Simulation summary

hexagonal Ag2O (space group P-3m1)
functional: r2SCAN+rVV10, from the optical spectrum
plasma energy of the free electrons: 4.60 eV

Y₄ON₃ (space group Pm-3m)
functional: r2SCAN, from the optical spectrum
plasma energy of the free electrons: 4.41 eV

La2AlI2 (space group P-3m1)
functional: r2SCAN, from the optical spectrum
plasma energy of the free electrons: 1.91 eV

PtCu₃Be₄ (space group I4/mmm)
functional: r2SCAN, from the optical spectrum
plasma energy of the free electrons: 8.22 eV

TaMn2 (space group Fd-3m)
functional: r2SCAN, from the optical spectrum
plasma energy of the free electrons: 2.51 eV

Li₄Au₂InSn (space group P4/mmm)
functional: r2SCAN, from the optical spectrum
plasma energy of the free electrons: 7.99 eV

Cu12Be3Si4 (space group I-43d), wavelength: 633, thickness: 10
functional: r2SCAN, from the optical spectrum
plasma energy of the free electrons: 3.85 eV

B1 YTe
functional: r2SCAN, from the optical spectrum
plasma energy of the free electrons: 5.86 eV